First-principles data

1. SrZnOSe(10-10) surface in No. 186: r²SCAN+rVV10 semilocal electron affinity 2.50 eV, semilocal ionisation energy 5.15 eV
2. BaSn3O4 in P-62c, (10-10) surface: r²SCAN+rVV10 semilocal electron affinity 2.78 eV, semilocal ionisation energy 4.88 eV
3. ZnSc2O4 spinel(100) surface: r²SCAN+rVV10 semilocal electron affinity 2.30 eV, semilocal ionisation energy 5.95 eV
4. InSbS in C2/m, (100) surface: r²SCAN+rVV10 semilocal electron affinity 4.10 eV, semilocal ionisation energy 5.12 eV
5. TlAlTe2(110) surface in No. 140: r²SCAN+rVV10 (remark: about 1.1 eV more on a face of like energy) semilocal electron affinity 3.69 eV, semilocal ionisation energy 4.57 eV
6. Ruddlesden–Popper Sr3Ti2O7(001) surface in No. 139: r²SCAN+rVV10 semilocal electron affinity 1.68 eV, semilocal ionisation energy 4.04 eV
7. Zn2Sc2O5(11-20) surface in No. 160: r²SCAN+rVV10 semilocal electron affinity 2.35 eV, semilocal ionisation energy 5.37 eV
8. double perovskite Sr2ZnWO6(10-1) surface in No. 14: r²SCAN+rVV10 (remark: about 1.4 eV less on a face of like energy) semilocal electron affinity 3.11 eV, semilocal ionisation energy 6.50 eV
9. BiCoS(100) surface in No. 198: r²SCAN+rVV10 semilocal electron affinity 4.26 eV, semilocal ionisation energy 4.70 eV
10. Na2Te4O9 in P-1, (010) surface: DFT-r2SCAN semilocal electron affinity 2.79 eV, semilocal ionisation energy 6.30 eV
11. Ca3MoO6 in R-3, (11-20) surface: r²SCAN+rVV10 (remark: from the mean of two faces 0.7 eV apart; about 0.6 eV less on a face of like energy) semilocal electron affinity 2.50 eV, semilocal ionisation energy 5.48 eV
12. α-GaGeTe(0001) surface: r²SCAN+rVV10 semilocal electron affinity 4.04 eV, semilocal ionisation energy 4.36 eV
13. Na2SiO3(100) surface in No. 36: r²SCAN+rVV10 semilocal electron affinity 0.23 eV, semilocal ionisation energy 4.84 eV
14. Ag2HgSnSe3S(110) surface in No. 8: r²SCAN+rVV10 (remark: a learned potential puts a cut that couldn't be used 0.07 J/m² lower) semilocal electron affinity 5.27 eV, semilocal ionisation energy 5.36 eV
15. beta-NaAlO2(100) surface: DFT-r2SCAN (remark: about 0.5 eV less on a face of like energy) semilocal electron affinity 1.75 eV, semilocal ionisation energy 6.38 eV
16. Cu3TaTe2Se2(110) surface in No. 35: r²SCAN+rVV10 semilocal electron affinity 3.18 eV, semilocal ionisation energy 4.46 eV